Formula & Space group & System & Method & Interaction energy of the pair (negative for attraction) [eV] \\
\hline
Ga2Li10S7Se & #6 & distant dopant pair & r²SCAN & -0.009 \\
FeNb8S9 & #160 & distant dopant pair & PET-OMat-S (machine-learned potential) & 0.185 \\